## ScTi2Co2Sb3 in Pmn21, temperature: 600, bands: hse06
Boltzmann transport at a constant relaxation time (r2SCAN's bands fitted to HSE06's, with spin-orbit coupling) results
Seebeck coefficient without doping at 600 K: 40 μV/K

## Ba<sub>3</sub>MgTe<sub>2</sub>S<sub>3</sub> in No. 176, temperature: 600, bands: hse06
Boltzmann transport at a constant relaxation time (r2SCAN's bands fitted to HSE06's, with spin-orbit coupling) results
Seebeck coefficient without doping at 600 K: -502 μV/K

## bismuth rhodium telluride (BiRhTe) in No. 198, temperature: 600, bands: hse06
Boltzmann transport at a constant relaxation time (r2SCAN's bands fitted to HSE06's, with spin-orbit coupling) results
Seebeck coefficient without doping at 600 K: 174 μV/K

## thallium bismuth telluride (Tl<sub>9</sub>BiTe<sub>6</sub>) in No. 87, temperature: 600, bands: hse06
Boltzmann transport at a constant relaxation time (r2SCAN's bands fitted to HSE06's, with spin-orbit coupling) results
Seebeck coefficient without doping at 600 K: -70 μV/K